{"formula": "Si on Ga's site with added H near the interface of Si3N4 on the polar faces of GaN", "case": "5.9 Å deep in GaN, interface 1, Ga-face (0001) GaN/Si3N4", "xc": "HISS", "remark": "one site in one model; shallow levels aren't counted; the passivant doesn't stay bonded at the defect", "stable charge with the Fermi level at the VBM of GaN [e]": 2, "stable charge with the Fermi level at the CBM of GaN [e]": 0.00}
{"formula": "V_Ga near the SiO2/GaN interface on the polar faces of GaN", "case": "GaN (0001) Ga-face against SiO2, interface 1, 5.9 Å into GaN, site bonded to 4 N", "xc": "r2SCAN meta-GGA", "remark": "one site in one model; shallow levels aren't counted; the defect moves or rebonds away from this site", "stable charge with the Fermi level at the VBM of GaN [e]": 3, "stable charge with the Fermi level at the CBM of GaN [e]": -3}